Q: What does r²SCAN+rVV10 give for AlGeSe (R-3m)?
A: The ΔHf is -0.57 eV atom⁻¹.

Task: estimate the hybrid DFT (HSE06) result for orthorhombic Mg1 O6 Os2 (Pnn2).
Answer: ΔHf -1.29 eV atom⁻¹

Q: What does r²SCAN+rVV10 give for monoclinic C2 Cs2 I2 K2 Pt1 (C2/m)?
A: The ΔHf is -0.80 eV atom⁻¹.

Task: estimate the DFT (r2SCAN) result for triclinic Al3 Cu1 Te5 (P1).
Answer: ΔHf -0.49 eV atom⁻¹

Q: What does DFT (r2SCAN) give for Mg2BeO3 (Pnma)?
A: The ΔHf is -2.74 eV atom⁻¹.

Q: What does DFT (r2SCAN) give for monoclinic Fe6 Ge8 Rh2 Th1 Y3 (Cm)?
A: The ΔHf is -0.54 eV atom⁻¹.

Q: What does r²SCAN+rVV10 give for orthorhombic Al1 As2 Y1 (Pmn2_1)?
A: The ΔHf is -1.11 eV atom⁻¹.

Task: estimate the DFT (r2SCAN) result for MgRu5 (C2).
Answer: ΔHf 0.03 eV atom⁻¹